Computed values

We ran r²SCAN on r²SCAN+rVV10 geometries on a surface Ir atom (bonded to 9 Ir, and to Cl of the adsorbate; 0.1 Å above the adsorbate-free surface's top heavy atom; one of 2 alike) beside intact adsorbed WCl5 on pristine iridium (111) substrate (surface coverage 0.98 nm⁻²) and found that its atoms-in-molecules (AIM) charge on Ir in the ground state is 0.10 e and its final-state Bader charge of Ir, including the core-hole charge is -0.07 e.